First-principles data

As2 Ga2 In3 P3 (Cm, No. 8) was studied in HSE06@PBE, where its calculated VBM–CBM gap equals 0.8 eV.
Experimentally, the (10-10) surface of Ru (P63/mmc) has a work function of 4.6 eV (single crystal, (10-10) face, recommended from several methods). Within PBE, the (10-10) surface of hcp Ru (P63/mmc) (7.0 Å film) is found to have a vacuum work function of 4.8 eV.
In the lab, undoped LaCrO3 (Pnma) shows a band gap of 3.21 eV (powder). Within B3LYP, N substituting for O (site 2 of 2) in LaCrO3 (Pnma) (8.33% N) (remark: not the ground state; doubtful: the step to a band edge, which was taken from another method's bands, may not hold here) is found to have a calculated largest Eg near the Fermi energy of 0.815 eV and a calculated occupied-unoccupied gap of 0.000 eV.
Co1 O1 Pt1 Se1(112̄0) (R3m, No. 160) (9.4 Å film) was studied in MACE-MPA-0 (machine-learned potential), where its surface energy σ equals 0.2 J/m².